DFT results

Hg2Al7InSb8Te2 [Pm, no. 6] by sX-LDA (remark: doubtful: it includes the strain energy of another functional's geometry) => HgIn4Sb4Te–HgAl4Sb4Te mixing energy (R3m endmembers as reference) 3.154 meV atom⁻¹